Computed values

Sr₄Pt₂Au (space group R-3m) | r²SCAN | Re(ε) at 633 nm 0.02 | Im(ε) at 633 nm 5.8
CsPtS₂ (space group Cmcm) | r²SCAN+rVV10 shifted to the HSE06 gap | refractive index na at 589 nm 1.69 | refractive index nb at 589 nm 2.43 | nc(589 nm) 0.08
AgMnTiS₄ (space group Imma) | HSE06 | calculated spin-resolved band gap (one channel) 0.88 eV
RbLaHgS₃ (space group Cmcm) | r²SCAN+rVV10 | electron effective mass along the a axis 0.29 m_e | electron mass parallel to the c-axis 0.32 m_e | effective mass of electrons along the crystallographic b axis 0.53 m_e
HfTaNb₁₄ (space group Cmmm) | r²SCAN | bare Drude plasma energy 6.59 eV | minimum principal-axis bare plasma energy ħω_p,min 5.86 eV | lowest plasmon energy 10.82 eV | −ε1/ε2 at 633 nm 0.29 | solar absorptance at zero transmittance 30 % | daylight transmission at 10 nm thickness 26 %
RuGa₆ (space group Cmcm) | r²SCAN | reflectivity at 450 nm 60 % | reflectivity at 550 nm 62 % | reflectivity at 633 nm 64 % | reflectivity at 650 nm 64 %
Ac₃UO₆Cl₃ (space group P6₃/m) | r²SCAN | Vzz(Ac) -8.99 ×10²¹ V/m² | Ac quadrupolar asymmetry parameter ηQ 0.74 | Vzz(U) -105 ×10²¹ V/m² | U quadrupolar asymmetry parameter ηQ 0.00 | Vzz(O) 1.18 ×10²¹ V/m² | O quadrupolar asymmetry parameter ηQ 0.61
Na₂Mg₂US₆ (space group C2/m) | r²SCAN | E(VB) − E(VB−1) 0.23 eV